Simulation summary

| crystal | case | functional | remark | result |
|---|---|---|---|---|
| amorphous oxide of Ga and Zn in the atomic ratio 2:1 | O atom (neighbours Ga at 1.90 Å (which has 4 O), Ga at 1.94 Å (3 O), Zn at 1.97 Å (4 O), Zn at 2.12 Å (4 O); 2.9 Å from the defect) at interstitial H (charge -1; as H on metal; nearest metals Ga at 1.6 Å, Ga at 1.9 Å, Ga at 2.6 Å, Zn at 2.7 Å and Zn at 3.2 Å) | HSE06 ΔSCF on r²SCAN geometries | not checked against measurements; a learned potential made the glass; usually not the lowest form at this charge; without the cell's charged background, about 0.2 eV higher per unit of positive charge | core-electron binding energy shift ΔCEBE of O 1s from the O mean in the defect-free film 0.34 eV |
| adsorbate-free Mo (110) facet | O atom (bonded to C, and to 3 Mo of the surface) of intact adsorbed acetone, surface coverage 0.89 nm⁻² | RPBE ΔSCF on r²SCAN+rVV10 geometries | not checked against measurements | core-level O 1s binding-energy shift (relative to O bonded to C in gaseous acetone, after adding the adsorbate-free surface's work function) -1.47 eV |
| amorphous In-Ga-Zn-O (In:Ga:Zn = 5:1:6) | O atom (of a hydroxyl; neighbours Zn at 2.07 Å (which has 4 O), Zn at 2.11 Å (4 O), In at 2.23 Å (5 O); H at 0.992 Å; 0.99 Å from the defect) at interstitial H (charge -1; as a hydroxyl; nearest metals Zn at 2.1 Å, In at 2.4 Å, Zn at 2.5 Å, Zn at 2.6 Å and Zn at 2.9 Å) | HSE06 ΔSCF on r²SCAN geometries | a learned potential made the glass; the structure isn't a minimum in HSE06; it may ionize in a larger cell; metals trap two of the electrons, and in HSE06 such forms are almost never as stable as charge +1; includes a lasting rearrangement of the glass; without the cell's charged background, about 0.2 eV higher per unit of positive charge | core-electron binding energy shift ΔCEBE of O 1s from the O mean in the defect-free film 1.85 eV |
| rutile tin(IV) oxide | defect pair of a Ga substitutional on Sn and a missing O atom, charge +1, atom: O with 1 Ga at 1.98 Å and 2 Sn at 2.06 to 2.07 Å, 2.0 Å from the defect | PBEsol ΔSCF on r²SCAN geometries | such values missed their lab check | O 1s core-level shift relative to the perfect crystal 0.05 eV |
| hydroxylated α-Al2O3(0001) surface with 15.3 bridging OH groups per nm² | O atom (bonded to C and Ti; accepting 2 H bonds from O; one of 4 alike) of intact adsorbed Ti(OiPr)4, surface coverage 0.73 nm⁻² | r²SCAN ΔSCF on r²SCAN+rVV10 geometries | not checked against measurements | core-level O 1s binding-energy shift (relative to O bonded to C and Ti in gaseous Ti(OiPr)4) -0.73 eV; initial-state part of the O 1s shift (relative to O bonded to C and Ti in gaseous Ti(OiPr)4) 0.11 eV; final-state (screening) part of the O 1s shift (relative to O bonded to C and Ti in gaseous Ti(OiPr)4) -0.84 eV |
| a-HfO2 functionalized with OH at 6.7 groups/nm² | O atom (bonded to C, and to Hf of the surface; accepting an H bond from O) of intact adsorbed hexafluoroacetylacetone (enol), surface coverage 0.84 nm⁻² | PBEsol ΔSCF on r²SCAN+rVV10 geometries | not checked against measurements; one small patch, and a learned potential made the glass; at best metastable, as a reacted form is lower; a bond of the surface opens | core-level O 1s binding-energy shift (relative to O bonded to C in gaseous Hhfac) -2.29 eV |
| InGaZnO4 in the amorphous phase | O atom (neighbours Ga at 1.91 Å (which has 5 O), In at 2.10 Å (5 O), In at 2.17 Å (6 O); 2.4 Å from the defect) at an O vacancy holding one H (charge +1; as H on metal; the missing O was bonded to 1 In and 3 Ga; nearest metals Ga at 2.0 Å, Ga at 2.3 Å, Ga at 2.4 Å, In at 2.5 Å and Ga at 3.7 Å) | LAK ΔSCF on r²SCAN geometries | not checked against measurements; a learned potential made the glass; without the cell's charged background, about 0.2 eV higher per unit of positive charge | core-electron binding energy shift ΔCEBE of O 1s from the O mean in the defect-free film -0.25 eV |
| MIM structure with a monoclinic HfO2(010) dielectric, TiN(001) electrodes and 3.7 × 10¹⁴ cm⁻² of excess O | O atom (bonded to 1 Al at 1.84 Å and 2 Hf at 2.02 to 2.15 Å; bonded to the added Al; 4.1 Å into the monoclinic HfO2(010) from the electrode's outer plane) at Al on Hf's site (3.3 Å into the monoclinic HfO2(010) from the electrode's outer plane) in a stack | PBEsol ΔSCF on r²SCAN geometries | atoms' shifts narrowly missed their lab check; one small model of the interface; the shift's zero is unsure by a few tenths of an eV | O 1s binding energy minus its mean over atoms 3 to 5.5 Å from the metal in monoclinic HfO2(010) without the defect -0.33 eV; initial-state part of the O 1s XPS chemical shift, measured from the mean line position 3–5.5 Å away from the metal in (010)-oriented monoclinic HfO2 with the defect absent -0.51 eV; final-state term of ΔEB(O 1s) relative to the mean EB at 3–5.5 Å from the metal in defect-free monoclinic HfO2(010) 0.18 eV |